DFT results

DD-PBE0 predicts that V_O defect in amorphous In-Zn oxide, In/Zn = 1/2 (Fermi level at the conduction band minimum, against ½O2) (remark: a learned potential made the glass; not checked against measurements) has a standard deviation across samples of the minimum formation energy over all sites, charge +2 of 0.24 eV.